DFT results

At the PBE level, ordered Ge₀.₂₅Si₀.₇₅ (P4̄m2) (+3% biaxial strain in the (100) plane) shows a calculated band gap of 0.2 eV. According to PBE, Sn₂CdY (Amm2) has a density of states within about 0.2 eV of the Fermi level of 0.587 states/eV per atom and a mean Fermi velocity of 5.104 10⁵ m/s. According to PBEsol0, CuSbCl₄ (C2/m) has a calculated smallest direct gap of 2.786 eV. According to PBE, BaVO2S (Pmm2) (+0.75% uniaxial strain along [010]) has a volume of 18 Å³/atom. According to HSE06@PBE, In2AlPAs2 (Imm2) has a calculated band gap of 1.3 eV. At the LDA level, rock salt potassium fluoride (+1.6% biaxial strain in the (001) plane) shows a lowest optical phonon at the zone centre (negative if imaginary) of 187.5 cm⁻¹. At the PET-OMat-S+D3(BJ) (machine-learned potential) level, Be₃B₂O₆ (P4₂/mnm) (-3% uniaxial strain along [100]) shows a volume of 7 Å³/atom. At the PBEsol level, CuAlCl4 (P-42c) (remark: without LO-TO splitting) shows a highest zone-center phonon of 500 cm-1.